Calculated properties

| Crystal | Space group | Case | Theory | Remark | Result |
|---|---|---|---|---|---|
| gaseous WMe | - | name: methyltungsten | PBE0-D3(BJ)//ωB97X-D3(BJ) | not checked against measurements | vertical ionization potential 7.53 eV; adiabatic ionization energy 7.39 eV; EA_v 0.61 eV; AEA 0.62 eV; VDE of the anion 0.62 eV |
| the aqueous cleavage of the Si-Br bond of Si(SiH3)3-Br (a cluster model of silicon after a halogen's etch) by water (helped by NH3) | - | 3 further explicit waters, etchant at 1 mol/L, direct path with no adduct | PBE0-D3(BJ)/SMD//B3LYP-D4 | this method missed its lab check; rough, as its top isn't a saddle | overall free-energy barrier ΔG‡ (25 °C, largest climb from the reactants or any earlier minimum) 31.9 kJ mol⁻¹; log10 of the Eyring rate constant per bond (s⁻¹) at 25 °C and 1 M etchant 7.2 |
| Mo3Si (molybdenum silicide) | Pm-3n | (110) slab, outer planes as cut: Si2/Mo2/Mo2/Mo2 at depths of 0.0/0.9/1.7/2.6 Å | optB88-vdW//rev-vdW-DF2 | not checked against measurements | work function φ 4.77 eV |
| aqueous species Zn(SO4)2(H2O)4²⁻ | - | octahedral, singlet, ligand bound by 2 sulfuryl O; ligand, in any protonation state: sulfate | B3LYP-D4/C-PCM with no outer waters | - | bond length from Zn to the ligand's sulfuryl O 2.088 Å; minimum Zn–O(H2O) bond distance 2.153 Å; largest Zn–Ow bond distance 2.162 Å |
| wz-AlN:B (25 at.% of cations) with B in unbroken [0001] columns | - | Al36B12N48 supercell, cell relaxed to zero stress, no domain walls | PBEsol | not checked against measurements | piezoelectric tensor element e33 1.46 C m⁻²; piezoelectric tensor element e31 -0.55 C m⁻²; piezoelectric tensor element e15 -0.21 C m⁻²; e31,f -1.06 C m⁻² |
| interfacial Al in the Mo(110)/Ta-TaN(0001) coincidence interface (Ta-terminated TaN, WC structure type) | - | one solute per 1.05 nm² of interface, lattice-matched at 15:14 surface cells with a 0.4° twist, mismatch strain of 1.4% and -0.7% taken up by TaN | RPBE | the same calculation in r2SCAN missed its lab check; an idealized interface, with no sites tried inside the TaN | Rice-Wang change in work of separation per solute atom, solute on the Mo fracture surface (negative if embrittling) -0.60 eV |
| wurtzite Al0.75Sc0.25N with La on 12.5% of the cation sites | - | stress-free, one quasi-random Al30Sc12La6N48 cell | PBEsol | - | c-axis longitudinal acoustic velocity with piezoelectric stiffening 7.67 km/s |
| isolated Si⁰–Tl⁰ atom pair | - | collision: head-on, energy: CM frame, electronic state: lowest found | scalar-relativistic Hartree-Fock | not checked against measurements; lacks spin-orbit coupling, which matters here | r_min at 1 eV 2.059 Å; r_min at 3 eV 1.914 Å; r_min at 10 eV 1.652 Å; r_min at 30 eV 1.369 Å; r_min at 100 eV 1.074 Å |
| amorphous In-Ga-Zn-O (In:Ga:Zn = 1:1:4) | - | Zn atom (with a share of the trapped electrons; neighbours O at 1.91, 2.01 and 2.04 Å; nearest metal Ga at 2.50 Å; 3.28 Å from the defect) at interstitial H (charge -1; as a hydroxyl; nearest metals Zn at 2.5 Å, Zn at 2.5 Å, Zn at 2.5 Å, Zn at 2.6 Å and Zn at 3.1 Å) | LAK on r²SCAN geometries | such values missed their lab check; a learned potential made the glass; metals trap two of the electrons, and in HSE06 such forms are almost never as stable as charge +1; the sign means little, as η is near 1 | QCC C_Q for Zn-67 -11.5 MHz; electric field gradient asymmetry parameter 0.98 |
| NbP (niobium phosphide) | I41md | free-standing wire, 0.42 nm across and running along [110],, 4 atoms per unit cell, composition Nb2P2 | PBEsol on rescaled r²SCAN geometries | the relaxation wasn't fully converged | highest atom-resolved magnetic moment 0.94 μB; minimum local magnetic moment (negative if antiparallel to the largest) -0.68 μB; signed sum of atomic magnetic moments in the 4-atom cell 0.26 μB |
| N-decorated Σ7(321)/[-111] STGB in bcc-Mo | - | solute coverage of 1.08 nm⁻² | RPBE | the same calculation in r2SCAN missed its lab check | minimum segregation energy over all sites, relative to the most stable bulk Mo site (negative if bound) -1.60 eV |
| Cu grown pseudomorphically on Rh(110) | - | 1-monolayer film | r²SCAN+rVV10 | the slab's magnetism may be an artefact | work function 4.73 eV; shortest distance between the first layer and substrate Rh atoms 2.53 Å; average Bader charge of the first-layer atoms 0.14 e; layer-resolved Hirshfeld spin moment per atom of the top layer, absolute value 0.01 μB; d-band centre of the outermost atomic layer, referenced to the Fermi energy -2.11 eV |
| Ti2SnC MAX phase | P63/mmc | - | RPBE | not checked against measurements | (ρ₀λ)_a, constant mean free path 10.7 ×10⁻¹⁶ Ω m²; (ρ₀λ)_c, constant mean free path 28.8 ×10⁻¹⁶ Ω m²; orientation-averaged ρ₀λ figure of merit in the constant-mean-free-path approximation 13.6 ×10⁻¹⁶ Ω m² |
| surface reaction Al(CH3CH(CH2)CH3)2(acac)(ads) → Al(CH3CH(CH2)CH3)(acac)(ads) + CH3CH(CH2)CH3(ads) on Al/Co-terminated CoAl(110) | - | acac: acetylacetonate | RPBE//rev-vdW-DF2 | the program warned about an electronic state; an earlier saddle may be higher | Ea,app (from the gas-phase reactant) 1.80 eV |
| amorphous In-Ga-Zn-O (In:Ga:Zn = 1:3:2) | - | O atom (bonded to 2 Ga and 1 Zn at 1.84 to 1.96 Å), pristine, quenched model 2 | HSE06 on r²SCAN geometries | such values missed their lab check; a learned potential made the glass | C_Q (e²qQ/h) of ¹⁷O 5.72 MHz |
| Co substituting for Cu at the (211) twin boundary in θ-CuAl2 | - | solute coverage of 1.36 nm⁻² | r²SCAN | may include another fault beside the boundary | min. Co-Al interatomic distance, d_min 2.38 Å; min. Co-Cu interatomic distance, d_min 2.45 Å; GB expansion along the plane normal, referenced to the clean GB -0.04 Å |